According to PBEsol, tetragonal TiSi3C4 in P-4m2 has an elastic constant C13 of 139.1 GPa, an elastic constant C33 of 344.0 GPa, an elastic constant C44 of 74.59 GPa, a Poisson's ratio (Hill average) of 0.301, a longitudinal speed of sound in a polycrystal of 9.857 km/s and a transverse speed of sound in a polycrystal of 5.263 km/s.
According to rev-vdW-DF2, graphite (C) in P6_3/mmc (+1.5% (0001) biaxial strain, out-of-plane dimension fixed) has an energy relative to the unstrained cell of 14.25 meV/atom and a mean in-plane stress, positive in tension of 17.41 GPa.